{"compound": "model SiOCH: methylated a-SiO2, 2.8 Si-CH3 nm⁻², 1.4 OH nm⁻²", "system": "reaction O-[C3H9Si]* + TiI4 → O-TiI3* + [C3H9Si]I at a full inhibitor layer of (dimethylamino)trimethylsilane (bound by SiMe3(NMe2) + H* → SiC3H9* + C2H7N; 0.7 per nm²), A = 1.45 nm², P = 10 Pa", "method": "transition-state theory on ωB97M-V//r²SCAN+rVV10", "remark": "not checked against measurements; one patch of a glass that a learned potential made; the slab may have a lower form; with estimated vibrations", "log₁₀ of the net reaction rate per surface site (s⁻¹) at 250 °C, side reactions ignored": -13.4, "log₁₀ of the net reaction rate per surface site (s⁻¹) at 400 °C, side reactions ignored": -10.5, "log₁₀ of the net reaction rate per surface site (s⁻¹) at 550 °C, side reactions ignored": -8.6}
{"compound": "amorphous Si3N4 with 4.3 NH2 and 4.3 NH per nm², carrying the product of N-H* + Ru(acac)2(CO)2 → N-Ru(acac)(CO)2* + Hacac", "system": "reaction Ru(acac)(CO)2* + H2 → RuH(CO)2* + Hacac, A = 2.33 nm², P = 10 Pa", "method": "transition-state theory on rev-vdW-DF2//r²SCAN+rVV10", "remark": "not checked against measurements; its edge-sharing tetrahedra may be unusually reactive; one patch of a glass that a learned potential made; the precursor's own reaction is doubtful; the slab has a lower form", "log₁₀ of the net reaction rate per surface site (s⁻¹) at 150 °C, side reactions ignored": -5.3, "log₁₀ of the net reaction rate per surface site (s⁻¹) at 250 °C, side reactions ignored": -3.9, "log₁₀ of the net reaction rate per surface site (s⁻¹) at 350 °C, side reactions ignored": -2.9, "log₁₀ of the net reaction rate per surface site (s⁻¹) at 450 °C, side reactions ignored": -2.2}
{"compound": "clean (111) surface of copper", "system": "reaction [C3H7O]* + HfCp(NMe2)3 → NMe2* + [C3H7O]Hf(C5H5)(NMe2)2 (HfCp(NMe2)3 = (cyclopentadienyl)tris(dimethylamido)hafnium) at a full inhibitor layer of isopropanol (bound by iPrOH → C3H7O* + ½ H2; 3.4 per nm²), A = 1.48 nm², P = 10 Pa", "method": "transition-state theory on r²SCAN+rVV10", "remark": "not checked against measurements; an unconfirmed saddle; with estimated vibrations", "log₁₀ of the net reaction rate per surface site (s⁻¹) at 150 °C, side reactions ignored": -16.3, "log₁₀ of the net reaction rate per surface site (s⁻¹) at 250 °C, side reactions ignored": -13.7, "log₁₀ of the net reaction rate per surface site (s⁻¹) at 350 °C, side reactions ignored": -11.8}
{"compound": "clean (110) surface of tungsten", "system": "reaction Mo(cht)(CO)3 → C10H7MoO3* + H* (by C-H scission; Mo(cht)(CO)3 = tricarbonyl(cycloheptatriene)molybdenum) at a full inhibitor layer of pyridine (bound by pyridine → C5H4N* + ½ H2; 4.7 per nm²), A = 1.48 nm², P = 10 Pa", "method": "transition-state theory on r²SCAN+rVV10", "remark": "not checked against measurements; a product has no bond to the surface, and might desorb; the inhibitors move aside, over an unknown barrier; the reference layer relaxed to a lower form; with estimated vibrations", "log₁₀ of the net reaction rate per surface site (s⁻¹) at 150 °C, side reactions ignored": -29.6, "log₁₀ of the net reaction rate per surface site (s⁻¹) at 250 °C, side reactions ignored": -24.9, "log₁₀ of the net reaction rate per surface site (s⁻¹) at 350 °C, side reactions ignored": -21.6}
{"compound": "TiN (100), bare", "system": "reaction [CH3O3S]* + Ru(tmm)(CO)3 → [CH3O3S]Ru(tmm)(CO)2* + CO (Ru(tmm)(CO)3 = tricarbonyl(trimethylenemethane)ruthenium) at a full inhibitor layer of methanesulfonic acid (bound by MeSO3H → CH3SO3* + ½ H2; 5.6 per nm²), A = 1.78 nm², P = 10 Pa", "method": "transition-state theory on rev-vdW-DF2//r²SCAN+rVV10", "remark": "not checked against measurements; its electronic state is in doubt; with estimated vibrations", "log₁₀ of the net reaction rate per surface site (s⁻¹) at 150 °C, side reactions ignored": -20.9, "log₁₀ of the net reaction rate per surface site (s⁻¹) at 250 °C, side reactions ignored": -17.3, "log₁₀ of the net reaction rate per surface site (s⁻¹) at 350 °C, side reactions ignored": -14.9}
{"compound": "amorphous HfO2 film surface with an areal OH density of 6.7/nm²", "system": "reaction O-[C6H12BO2]* + Hf(NMe2)4 → O-Hf(NMe2)3* + [C6H12BO2]NMe2 (Hf(NMe2)4 = tetrakis(dimethylamido)hafnium) at a full inhibitor layer of pinacolborane (bound by HBpin + H* → BC6H12O2* + H2; 3.3 per nm²), less one molecule per cell,, A = 1.19 nm², P = 10 Pa", "method": "transition-state theory on HSE06-D3(BJ)//r²SCAN+rVV10", "remark": "not checked against measurements; from a constrained structure, not a true saddle; one patch of a glass that a learned potential made; the true top may be higher; with estimated vibrations", "log₁₀ of the net reaction rate per surface site (s⁻¹) at 150 °C, side reactions ignored": -15.9, "log₁₀ of the net reaction rate per surface site (s⁻¹) at 250 °C, side reactions ignored": -14.4, "log₁₀ of the net reaction rate per surface site (s⁻¹) at 350 °C, side reactions ignored": -13.3}
{"compound": "clean (0001) surface of ruthenium", "system": "reaction CoCp2 → C10H9Co* + H* (by C-H scission; CoCp2 = bis(cyclopentadienyl)cobalt) at a full inhibitor layer of aniline (bound by aniline → C6H6N* + ½ H2; 1.9 per nm²), less one molecule per cell,, A = 1.57 nm², P = 10 Pa", "method": "transition-state theory on optB88-vdW//r²SCAN+rVV10", "remark": "not checked against measurements; assumes that the H is carried off; with estimated vibrations", "log₁₀ of the net reaction rate per surface site (s⁻¹) at 150 °C, side reactions ignored": 4.3, "log₁₀ of the net reaction rate per surface site (s⁻¹) at 250 °C, side reactions ignored": 4.2, "log₁₀ of the net reaction rate per surface site (s⁻¹) at 350 °C, side reactions ignored": 4.2}
{"compound": "Mo(110)-(2×1)-O (0.5 ML, threefold hollow sites)", "system": "reaction Ru(tmm)(CO)3 → RuC6H6O2* + CO* (Ru(tmm)(CO)3 = tricarbonyl(trimethylenemethane)ruthenium) at a full inhibitor layer of butanethiol (bound by BuSH → C4H9S* + ½ H2; 5.0 per nm²), A = 1.82 nm², P = 10 Pa", "method": "transition-state theory on optB88-vdW//r²SCAN+rVV10", "remark": "not checked against measurements; a structure isn't fully relaxed; from a constrained structure, not a true saddle; the final products' energy is unknown; with estimated vibrations", "log₁₀ of the net reaction rate per surface site (s⁻¹) at 150 °C, side reactions ignored": -40.3, "log₁₀ of the net reaction rate per surface site (s⁻¹) at 250 °C, side reactions ignored": -32.8, "log₁₀ of the net reaction rate per surface site (s⁻¹) at 350 °C, side reactions ignored": -27.7}